First-principles data

## Pd₃Au (space group I4/mmm)
GGA-PBEsol results
remark: doubtful
N(E) within ~0.2 eV of EF: 1.596 states/eV per atom
average vF: 2.435 10⁵ m/s

## ZrIn₂ (space group Fddd)
SCAN results
N(E) within ~0.2 eV of EF: 0.976 states/eV per atom

## ScRhCuMg (space group F-43m)
LAK results
N(E) within ~0.2 eV of EF: 0.597 states/eV per atom
average vF: 5.075 10⁵ m/s

## Ca3Cd2Al (space group P4/mmm), on the lattice of Ca3Mg2Al
optB88-vdW results
N(E) within ~0.2 eV of EF: 0.620 states/eV per atom

## Ti₂Sn (space group I4/mmm), +1.2% shear strain between [001] and [100]
rev-vdW-DF2 results
N(E) within ~0.2 eV of EF: 1.176 states/eV per atom
average vF: 1.940 10⁵ m/s
E_strain: 0.716 meV per atom
shear stress: 1.007 GPa

## Rh3Cu (space group P4/mmm)
WC+SOC results
N(E) within ~0.2 eV of EF: 1.048 states/eV per atom
average vF: 3.691 10⁵ m/s

## Pd₂CuSn₄ (space group R3̄m)
DFT-LDA results
remark: doubtful
N(E) within ~0.2 eV of EF: 0.375 states/eV per atom

## Zr₂WC₂ (space group R3m)
rVV10 results
N(E) within ~0.2 eV of EF: 0.381 states/eV per atom

## ordered Ta₀.₅Nb₀.₅W (space group Pm), on the lattice of TaW2Mo
HSE12s results
N(E) within ~0.2 eV of EF: 0.635 states/eV per atom
average vF: 6.023 10⁵ m/s

## Sr₂RuRhSi₂ (space group P4̄m2)
r2SCAN+rVV10 results
N(E) within ~0.2 eV of EF: 0.548 states/eV per atom

## LaRu₂GeSi (space group I4mm)
HSE results
N(E) within ~0.2 eV of EF: 0.319 states/eV per atom

## Hf2GaBi3 (space group P-4m2), at 3 GPa
GGA-PBEsol results
N(E) within ~0.2 eV of EF: 0.436 states/eV per atom